ordered Hf0.25Zr0.75PdCuIn [P-43m] by r2SCAN meta-GGA => ΔEf -0.52 eV atom⁻¹
ScCoC2(100) [P4/nmm], 15.0 Å slab by MS-B86bl => D(E) averaged from about 0.2 eV below to about 0.2 eV above EF 0.231 states/eV per atom
Ti4NbGe3(101) [I4/mcm], 9.0 Å slab by DFT (PBEsol) => specific surface energy 1.98 J/m2
AuAg2Sn [P4/mmm], In substituting for Ag, 1 in 16 by HSE12 => D(E) averaged from about 0.4 eV below to about 0.4 eV above EF 0.245 states/eV per atom
Pb2HgO2Cl2 [C2/m] by DFT (PBEsol) => volume 21.6 A^3/atom
Ba3LaS4 [P2/c] by r2SCAN meta-GGA => volume 30.7 A^3/atom
Ti5Co4Cu [P4/mmm] by PET-OMat-S (machine-learned potential) => ΔEf -0.33 eV atom⁻¹
ScPd2Pb [Fm-3m], (110) surface, 4.7 Å film by r2SCAN meta-GGA => specific surface energy 0.95 J/m2
Fe4RhNi3 [Pmma], neutral Ni vacancy (site 2 of 3), 32-atom cell, from the pure elements by BEEF-vdW (remark: doubtful: it includes the strain energy of another functional's geometry) => formation enthalpy 1.97 eV
CrPd2Au6 [C2/m] by HSE06 hybrid DFT (remark: not the ground state) => D(E) averaged from about 0.2 eV below to about 0.2 eV above EF 0.256 states/eV per atom, spin polarization near the Fermi level 8.65 %, largest on-site spin moment 4.034 μ_B
lithium peroxide(11-20) [P-6m2], 9.3 Å slab by PET-MAD-S 1.6 (machine-learned potential) => specific surface energy 1.04 J/m2
ordered In0.125Ga0.5Al0.375N [Pm], C dopant on a N site (C_N) (site 3 of 8), 1/16 substitution by r2SCAN meta-GGA => substitutional energy 3.96 eV